crystal, space group, case, method, surface energy γ [J m⁻²]
indium gallium aluminum antimonide (InGa2AlSb4), #156, "(11-20) surface plane, 4.4 Å slab", PET-MAD-S 1.6+D3(BJ) (machine-learned potential), 0.55